## disilicon dinitride oxide (Cmc21), N antisite on the O site, charge-state-specific ground-state geometry
DD-r2SCAN results
remark: the supercell may bias an open shell's anisotropy; not checked against measurements
biaxial strain coefficient of the formation energy ((001) plane, tensile strain positive) in charge state +1, Fermi energy at the valence-band maximum: -38 meV/%
∂E_form/∂ε for [100] uniaxial loading with free lateral relaxation, tensile strain positive, charge +1, Fermi energy at the VBM: 7 meV/%

## hafnium zirconate (Pc), C-for-O substitution, ordered alloy, lowest-energy configuration for each charge state
DFT-HSE06 results
remark: the supercell may bias an open shell's anisotropy; not checked against measurements
biaxial strain coefficient of the formation energy ((001) plane, tensile strain positive) in charge state +3, Fermi energy at the valence-band maximum: -125 meV/%
∂E_form/∂ε for [100] uniaxial loading with free lateral relaxation, tensile strain positive, charge +3, Fermi energy at the VBM: -42 meV/%

## magnesium monoxide, Mn-for-Mg substitution, charge-state-specific ground-state geometry
DD-r2SCAN results
remark: the supercell may bias an open shell's anisotropy; not checked against measurements
biaxial strain coefficient of the formation energy ((001) plane, tensile strain positive) in charge state +2, Fermi energy at the valence-band maximum: -3 meV/%
∂E_form/∂ε for [110] uniaxial loading with free lateral relaxation, tensile strain positive, charge +2, Fermi energy at the VBM: -1 meV/%

## ferroelectric orthorhombic hafnium(IV) oxide, vacancy on the O sublattice adjacent to a F-for-O substitution, charge-state-specific ground-state geometry
DFT-HSE06 results
remark: the supercell may bias an open shell's anisotropy; not checked against measurements
dE_f/dε for biaxial strain in the (001) plane, tension positive, q = 0: 10 meV/%
∂E_form/∂ε for [100] uniaxial loading with free lateral relaxation, tensile strain positive, charge 0: 11 meV/%

## α-quartz GeO2 (P3121), B on Ge's site, in its lowest form at each charge
DFT-HSE06 results
remark: the supercell may bias an open shell's anisotropy; not checked against measurements
dE_f/dε for biaxial strain in the (001) plane, tension positive, q = 0: 27 meV/%
strain sensitivity of the defect formation energy under [100] uniaxial tensile stress, signed minimum over orientations (q = 0): -2 meV/%
dE_f/dε for uniaxial stress ∥ [100] (ε > 0 in tension, q = 0, max. over orientations): 31 meV/%

## InGaZnO4 (P2/m), Mn on Ga's site, with its cations ordered, in its lowest form at each charge
DFT-HSE06 results
remark: the supercell may bias an open shell's anisotropy; not checked against measurements
biaxial strain coefficient of the formation energy ((001) plane, tensile strain positive) in charge state -1, Fermi energy at the valence-band maximum: -115 meV/%
∂E_form/∂ε for [100] uniaxial loading with free lateral relaxation, tensile strain positive, charge -1, Fermi energy at the VBM: -14 meV/%

## beta-Ga2O3 (C2/m), Co on Ga's site, in its lowest form at each charge
DD-r2SCAN results
remark: the supercell may bias an open shell's anisotropy; not checked against measurements
biaxial strain coefficient of the formation energy ((001) plane, tensile strain positive) in charge state +1, Fermi energy at the valence-band maximum: 95 meV/%
∂E_form/∂ε for [100] uniaxial loading with free lateral relaxation, tensile strain positive, charge +1, Fermi energy at the VBM: 34 meV/%

## β-Si3N4 (P63/m), P on Si's site next to a vacancy of N, in its lowest form at each charge
DD-r2SCAN results
remark: the supercell may bias an open shell's anisotropy; not checked against measurements
biaxial strain coefficient of the formation energy ((001) plane, tensile strain positive) in charge state -3, Fermi energy at the valence-band maximum: -76 meV/%
rate of change of the formation energy with uniaxial-stress tensile strain along [100], q = -3, Fermi energy at the valence band edge, lowest value over orientations: -38 meV/%
maximum strain derivative of the defect formation energy over orientations, uniaxial tension along [100], charge state -3, Fermi level at the VBM: 5 meV/%

## α-aluminum(III) oxide, H interstitial adjacent to a vacancy on the Al sublattice, charge-state-specific ground-state geometry
HSEsol results
remark: the spin is unsure; the supercell may bias an open shell's anisotropy; not checked against measurements
dE_f/dε for biaxial strain in the (001) plane, tension positive, q = 0: -34 meV/%
strain sensitivity of the defect formation energy under [100] uniaxial tensile stress, signed minimum over orientations (q = 0): -21 meV/%
dE_f/dε for uniaxial stress ∥ [100] (ε > 0 in tension, q = 0, max. over orientations): 5 meV/%

## low quartz (silicon(IV) oxide), Pt-for-Si substitution, charge-state-specific ground-state geometry
HSEsol results
remark: the supercell may bias an open shell's anisotropy; not checked against measurements
dE_f/dε for biaxial strain in the (001) plane, tension positive, q = 0: -67 meV/%
strain sensitivity of the defect formation energy under [100] uniaxial tensile stress, signed minimum over orientations (q = 0): -46 meV/%
dE_f/dε for uniaxial stress ∥ [100] (ε > 0 in tension, q = 0, max. over orientations): -3 meV/%

## monoclinic zirconium(IV) oxide, vacancy on the O sublattice adjacent to a vacancy on the O sublattice, charge-state-specific ground-state geometry
DFT-HSE06 results
remark: the supercell may bias an open shell's anisotropy; not checked against measurements
biaxial strain coefficient of the formation energy ((001) plane, tensile strain positive) in charge state -1, Fermi energy at the valence-band maximum: -62 meV/%
∂E_form/∂ε for [100] uniaxial loading with free lateral relaxation, tensile strain positive, charge -1, Fermi energy at the VBM: -57 meV/%

## zircon-type ZrSiO4, vacancy on the Si sublattice adjacent to a vacancy on the O sublattice, charge-state-specific ground-state geometry
DFT-r2SCAN results
remark: the supercell may bias an open shell's anisotropy; not checked against measurements
biaxial strain coefficient of the formation energy ((001) plane, tensile strain positive) in charge state -3, Fermi energy at the valence-band maximum: -84 meV/%
rate of change of the formation energy with uniaxial-stress tensile strain along [100], q = -3, Fermi energy at the valence band edge, lowest value over orientations: -46 meV/%
maximum strain derivative of the defect formation energy over orientations, uniaxial tension along [100], charge state -3, Fermi level at the VBM: -34 meV/%

## hexagonal lanthanum sesquioxide (P-3m1), Fe-for-La substitution, charge-state-specific ground-state geometry
DFT-HSE06 results
remark: the supercell may bias an open shell's anisotropy; not checked against measurements
dE_f/dε for biaxial strain in the (001) plane, tension positive, q = 0: 160 meV/%
strain sensitivity of the defect formation energy under [100] uniaxial tensile stress, signed minimum over orientations (q = 0): 26 meV/%
dE_f/dε for uniaxial stress ∥ [100] (ε > 0 in tension, q = 0, max. over orientations): 28 meV/%

## cubic diindium trioxide, Mn-for-In substitution, charge-state-specific ground-state geometry
DD-r2SCAN results
remark: the supercell may bias an open shell's anisotropy; not checked against measurements
lowest (most negative or least positive) strain derivative of the formation energy among defect orientations, (001) biaxial tension, q = 0: 54 meV/%
(dE_f/dε_∥)_max over orientations, (001) biaxial strain, tension positive, q = 0: 73 meV/%
strain sensitivity of the defect formation energy under [110] uniaxial tensile stress, signed minimum over orientations (q = 0): -25 meV/%
dE_f/dε for uniaxial stress ∥ [110] (ε > 0 in tension, q = 0, max. over orientations): 72 meV/%

## cubic scandium sesquioxide, vacancy on the O sublattice adjacent to a vacancy on the O sublattice, charge-state-specific ground-state geometry
DFT-HSE06 results
remark: the supercell may bias an open shell's anisotropy; not checked against measurements
minimum dE_f/dε over defect orientations for biaxial tensile strain in the (001) plane, q = -1, EF at the VBM: -34 meV/%
biaxial strain coefficient of the defect formation energy ((001) plane, tensile positive), highest value over all orientations, charge state -1, Fermi energy at the valence-band edge: 1 meV/%
rate of change of the formation energy with uniaxial-stress tensile strain along [110], q = -1, Fermi energy at the valence band edge, lowest value over orientations: -36 meV/%
maximum strain derivative of the defect formation energy over orientations, uniaxial tension along [110], charge state -1, Fermi level at the VBM: 16 meV/%

## hafnium(IV) silicate (I41/amd), Cu-for-Hf substitution, charge-state-specific ground-state geometry
DD-r2SCAN results
remark: the supercell may bias an open shell's anisotropy; not checked against measurements
biaxial strain coefficient of the formation energy ((001) plane, tensile strain positive) in charge state -1, Fermi energy at the valence-band maximum: 154 meV/%
rate of change of the formation energy with uniaxial-stress tensile strain along [100], q = -1, Fermi energy at the valence band edge, lowest value over orientations: 67 meV/%
maximum strain derivative of the defect formation energy over orientations, uniaxial tension along [100], charge state -1, Fermi level at the VBM: 80 meV/%

## red copper oxide (Pn-3m), N-for-O substitution, charge-state-specific ground-state geometry
DD-r2SCAN results
remark: the supercell may bias an open shell's anisotropy; not checked against measurements
minimum dE_f/dε over defect orientations for biaxial tensile strain in the (001) plane, q = +1, EF at the VBM: -20 meV/%
biaxial strain coefficient of the defect formation energy ((001) plane, tensile positive), highest value over all orientations, charge state +1, Fermi energy at the valence-band edge: 42 meV/%
rate of change of the formation energy with uniaxial-stress tensile strain along [110], q = +1, Fermi energy at the valence band edge, lowest value over orientations: -12 meV/%
maximum strain derivative of the defect formation energy over orientations, uniaxial tension along [110], charge state +1, Fermi level at the VBM: 12 meV/%

## rutile tin(IV) oxide (P42/mnm), N-for-O substitution adjacent to a N-for-O substitution, charge-state-specific ground-state geometry
DD-r2SCAN results
remark: the supercell may bias an open shell's anisotropy; not checked against measurements
dE_f/dε for biaxial strain in the (001) plane, tension positive, q = 0: -107 meV/%
strain sensitivity of the defect formation energy under [100] uniaxial tensile stress, signed minimum over orientations (q = 0): -25 meV/%
dE_f/dε for uniaxial stress ∥ [100] (ε > 0 in tension, q = 0, max. over orientations): -18 meV/%